Calculated properties

crystal  symmetry  system  functional  remark  result
(100)-oriented CsAsF4 surface  C2, #5  slab thickness = 7.6 Å  DFT (r2SCAN)  -  ionization potential 7.11 eV
Cd7S6Se  R3m, #160  zinc dopant on a cadmium site (Zn_Cd) (site 1 of 7), 1 in every 21 substituted  DFT (PBEsol)  doubtful: it relaxed to a cell whose proportions differ from the given one's by over 8%  computed widest DOS gap near the Fermi level EF 0.675 eV; computed occupied-unoccupied gap 0.675 eV
AgCuAu2Sn2  Immm  (100) surface, 4.0 Å film  DFT (r2SCAN)  doubtful  work function φ 4.13 eV
Ga3Al2NP4  Cm  -  DFT (PBEsol)  -  lowest zone-centre optic mode frequency (negative when imaginary) 89.15 1/cm
MgCr2Te4  I41/amd  Zn substituting for Cr, 1 in 8  vdW-DF2  doubtful: it includes the strain energy of another functional's geometry  substitutional energy 0.44 eV
CaLaN4  C2  neutral N interstitial, 24-atom cell, from the pure elements  DFT (PBEsol)  -  ΔEf 1.66 eV
(11-20)-oriented ordered Sn0.4Ge0.6Se0.2Te0.8 surface  R3m, #160  slab thickness = 6.5 Å  SCAN+rVV10  doubtful: it includes the strain energy of another functional's geometry  surface formation energy 0.49 J m⁻²
La2YPt2  P4/mbm, #127  neutral vacant yttrium site (Va_Y), 30 atoms per supercell, pure elements as reference  r2SCAN+SOC  doubtful: it includes the strain energy of another functional's geometry  ΔEf 1.22 eV
Ca2HgBr6  C2/m, #12  nanosheet, 2 monolayers  HSE12s+SOC  -  ionization potential 7.94 eV
CoNi6Ge  Amm2, #38  distant dopant pair  PET-OMat-S (machine-learned potential)  -  E_int of the pair (< 0 for attraction) 0.175 eV
KCdN3O6  R3, #146  neutral interstitial oxygen (O_i), 33 atoms per supercell  DSH  -  computed widest DOS gap near the Fermi level EF 6.790 eV; computed occupied-unoccupied gap 6.790 eV
lithium azide (LiN3)  C2/m, #12  (010) face, slab thickness = 9.9 Å  HISS  -  ionization potential 7.12 eV
(10-10)-oriented Sc3Ir2Co surface  P-3m1, #164  slab thickness = 7.7 Å  HISS  -  net magnetization 0.22 μB per atom
Y5NiSe4  I4/m  -  DFT (r2SCAN)  -  electronic DOS in a window of about ±0.2 eV centered on the Fermi energy 0.663 states/eV per atom
Zn2TiO4  P4322, #95  scandium dopant on a titanium site (Sc_Ti), 1 in every 4 substituted  DFT (PBEsol)  -  substitutional energy 1.25 eV
Ti5Zn2Al  I4/mmm  (100) surface, 9.9 Å film  BEEF-vdW  -  work function φ 4.07 eV
HfPtPd2  P4/mmm, #123  -  PET-MAD-S 1.6 (machine-learned potential)  -  E_f -0.98 eV atom⁻¹
Sc8C4N  R-3m, #166  silicon dopant on a carbon site (Si_C) (site 2 of 2), 6.25% Si-doped  DFT (r2SCAN)  -  unit-cell edge length a 6.681 Å; unit-cell edge length c 16.21 Å; ⟨dNN⟩ (dopant site, 6-fold coordination) 2.528 Å; volume change per atom 1.648 %
Sc2S2Se  Immm, #71  phosphorus dopant on a selenium site (P_Se), 1 in every 7 substituted  B1WC  -  computed widest DOS gap near the Fermi level EF 1.324 eV; computed occupied-unoccupied gap 1.324 eV; net spin magnetic moment per cell 1 μB
Cd4Hg2Se5Te  P3m1  neutral Te vacancy, 48-atom cell, from the pure elements  DFT (PBEsol)  -  ΔEf 2.18 eV
(101)-oriented Sr2Ag surface  I4/mcm, #140  slab thickness = 10.5 Å  v2-sregTM  -  work function φ 2.66 eV
Sc3Pt4In  R-3m, #166  neutral scandium-on-indium antisite defect (Sc_In), 32 atoms per supercell  DFT (PBEsol)  -  electronic DOS in a window of about ±0.4 eV centered on the Fermi energy 0.529 states/eV per atom
ordered Zr0.5Ti0.5CuSi2  P4mm, #99  neutral vacant titanium site (Va_Ti), 32 atoms per supercell  MS-B86bl  -  electronic DOS in a window of about ±0.4 eV centered on the Fermi energy 0.405 states/eV per atom
Cs2K2Ta3BiO12  Fmmm, #69  -  DFT-LDA  doubtful: the gap is so narrow that the bands may be crossed or inverted  computed E_gap 0.10 eV
MnPt3O8  -  neutral vacant oxygen site (Va_O) (next to 1 Mn and 2 Pt) in a sheet, 36 atoms per supercell  DFT (r2SCAN)  not the ground state  electron affinity (EA) 6.35 eV
AgAl5  P4/mmm, #123  -  hybrid DFT (HSE06)  -  electronic DOS in a window of about ±0.4 eV centered on the Fermi energy 0.323 states/eV per atom
Sc3CoAu2  P4/mmm  -  N12  -  electronic DOS in a window of about ±0.4 eV centered on the Fermi energy 0.826 states/eV per atom; electron spin polarization in an energy window around EF 1.66 %; largest atomic spin magnetic moment 0.592 μB
CoNi5  P4/mmm, #123  -  DFT (r2SCAN)  -  V/N 10.5 A^3/atom
CsRb2Au3Sb2  R-3m, #166  -  r2SCAN+D3(BJ)  doubtful: it includes the strain energy of another functional's geometry  E_f -0.55 eV atom⁻¹
Cs2TaBr6  Fm-3m  (110) surface, 15.1 Å film  hybrid DFT (HSE06)  -  work function φ 3.82 eV
Zr3IrRh2Zn3  P-62m, #189  -  DFT (PBEsol)  -  electronic DOS in a window of about ±0.2 eV centered on the Fermi energy 0.783 states/eV per atom; G_VRH 45.47 GPa; E_Hill 124.6 GPa; elastic constant C11 240.8 GPa; elastic constant C12 148.1 GPa; elastic constant C13 141.8 GPa
AgInSbS4  Imma, #74  -  DFT (r2SCAN)  -  V/N 23.2 A^3/atom